Computed values

When Tl₂ErInI₆ (R3) is calculated with HSE (remark: 4f levels left out), the theoretical minimum direct band gap is 3.27 eV, the bandgap calculated with spin–orbit coupling (SOC) is 3.03 eV and the theoretical minimum direct band gap with spin-orbit coupling is 3.11 eV. We ran r²SCAN+rVV10 on Tl2Pb3UTe6 (C2/m) and found that its mean Bader effective charge QB of Tl is 0.43 e, its mean Bader effective charge QB of Pb is 0.78 e, its mean Bader effective charge QB of U is 1.75 e and its mean Bader effective charge QB of Te is -0.82 e. We ran r²SCAN on VZnSn4 (P4/mcc) and found that its vanadium 3d occupation number per atom is 4.1, its normalized first moment of the occupied V 3d projected density of states about EF is -1.52 eV, its zinc 3d occupation number per atom is 10, its normalized first moment of the occupied Zn 3d projected density of states about EF is -7.76 eV, its tin 5s occupation number per atom is 1.6 and its normalized first moment of the occupied Sn 5s projected density of states about EF is -6.96 eV. We ran r²SCAN on Li₈AmO₆ (R3̄) and found that its theoretical Eg is 0.86 eV. When C₇H₃ClN₄ (P2₁/c) is calculated with r²SCAN+rVV10, the cell volume per atom is 12.0 Å3/atom. When RhInGa (Pnma) is calculated with r²SCAN, the ΔHf is -0.51 eV/atom. We ran r²SCAN+rVV10 shifted to the HSE06 gap on rhombohedral boron monosulfide and found that its direct optical absorption onset E_onset at 1 μm⁻¹ is 4.28 eV, its theoretical absorption onset relative to the band gap is 1.33 eV, its direct optical absorption onset E_onset at 10 μm⁻¹ is 4.69 eV, its α_direct at λ = 589 nm is 0.00 per μm and its photovoltaic efficiency limit of a 0.5 μm film from direct optical transitions is 0.0 %. We ran r²SCAN on YPd3 (P63/mmc) and found that its resistivity × MFP, worst axis is 26.2 ×10⁻¹⁶ Ω m². When C12H14BrCuN2 (P-1) is calculated with r²SCAN+rVV10, the elastic stiffness C45 is 2.3 GPa, the elastic stiffness C46 is -3.6 GPa and the elastic stiffness C56 is -1.4 GPa. We ran r²SCAN+rVV10 on AgSn₂BrCl₄ (C2/m) and found that its effective mass of holes at an angle of 22° to [101] is 0.73 m0, its hole effective mass along the b axis is 0.84 m0 and its effective mass of holes at an angle of 3° to [101̄] is 1.4 m0. When C₃H₃N₅O₄ (P2₁/c) is calculated with r²SCAN+rVV10, the electron band mass is 8.70 m0. We ran r²SCAN on Au₆AlGe₂ (C2/m) and found that its abs(CQ) for Ge is 27.9 MHz and its highest-frequency Ge NQR line is 4.36 MHz.